Computed values

Ge6S3SeTe2 in Pm, neutral Te-on-Se antisite, 48-atom cell, from the pure elements
functional: DFT (LDA)
remark: doubtful: it includes the strain energy of another functional's geometry
defect formation energy: 0.41 eV

hexagonal LaH$_3$O$_3$, neutral H$_{i}$ defect, 28-site supercell, all Δμ = 0 relative to the elemental phases
functional: WC
remark: doubtful: it includes the strain energy of another functional's geometry
defect formation energy: 1.49 eV